Simulation summary

C on Si's site near the interface of nitrided SiO2 on 4H-SiC(11-20) (2.3 Å into the 4H-SiC from interface 2, at a site bonded to 3 C + 1 N) was studied in HISS (remark: one site in one model; one charge is only metastable; the same calculation in HSE06 missed its lab check), where its (+1/0) charge transition level above the VBM of 4H-SiC equals -0.04 eV and its (-1/-2) charge transition level above the VBM of 4H-SiC equals 3.83 eV.